According to r²SCAN, NbCoGe (Pnma) has a lattice parameter along the a axis of 6.313 Å, a b of 3.727 Å, a c-axis lattice parameter of 7.098 Å, a D_calc of 8.928 g/cc, an average nearest-neighbour interatomic distance of 2.441 Å and a minimum distance from Co to its nearest neighbors of 2.334 Å.

According to r²SCAN, NaF5 (I41/amd) (at a pressure of 10 GPa) has a lattice parameter along the a axis of 5.334 Å, a c-axis lattice parameter of 9.050 Å, a D_calc of 3.043 g/cc, an average nearest-neighbour interatomic distance of 1.747 Å, a minimum distance from Na to its nearest neighbors of 2.190 Å and a distance from Na to its farthest first-shell neighbor of 2.190 Å.